Calculated properties

Formula  Space group  System  Method  Remark  Enthalpy of formation [eV atom⁻¹]
WSiGe  Pmmn  -  LDA  doubtful: it includes the strain energy of another functional's geometry  -0.2
WMoO6  Amm2  atomically thin sheet, 1 layer  r²SCAN+rVV10  doubtful: it includes the strain energy of another functional's geometry  -2.1
Y2ScInAlN5  Imm2  -  LDA  doubtful: it includes the strain energy of another functional's geometry  -1.7
VCr2Se2Te4  C2/m  -  rVV10  -  -0.3
HfTi2N3  C2/c  -  PET-OMat-S (machine-learned potential)  -  -1.8
Mg3SSeTe  Imm2  -  r2SCAN  doubtful: it includes the strain energy of another functional's geometry  -1.4
Ge7Si3  R3m  -  LDA  doubtful: it includes the strain energy of another functional's geometry  0.0
GeSiO4  Pmn21  -  PBE+D3(BJ)  doubtful: it includes the strain energy of another functional's geometry  -2.1
AlGaPAs  Cm  -  SevenNet-0 (machine-learned potential)  -  -0.5
Hf3Zr2N5  Immm  -  PBEsol  -  -2.0
rhombohedral diantimony triselenide  -  atomically thin sheet, 1 layer  r²SCAN+rVV10  doubtful: it includes the strain energy of another functional's geometry  -0.2
Ge3Si3N8  Pm  -  LDA  -  -1.0
Pb2SSe  R-3m  -  PBEsol  -  -0.5
TaSnTe4  P2/m  -  PBEsol  doubtful: it includes the strain energy of another functional's geometry  -0.2
SnSi3C2Ge2  P3m1  -  PBE  -  0.4
Tl2O  R-3m  sheet, 1 layer  r²SCAN+D4  -  -0.6
GaAl3PSb2As  Pm  -  PBEsol  -  -0.2
Zn4SeS3  P-43m  -  PET-MAD-S 1.6 (machine-learned potential)  -  -1.0
HgZn2O3  Cm  -  r2SCAN  doubtful: it includes the strain energy of another functional's geometry  -1.1
GaAl5Sb6  Pm  -  PBEsol  -  -0.1
Ga6PN5  P31m  -  PBEsol  -  -0.5
CsRb3Br2I2  I4mm  -  revPBE  -  -1.6
TaNbP2  Pmm2  -  PBE  doubtful: it includes the strain energy of another functional's geometry  -1.0
CuPt-ordered InGaSb2  R3m  -  PBE  doubtful: it includes the strain energy of another functional's geometry  -0.1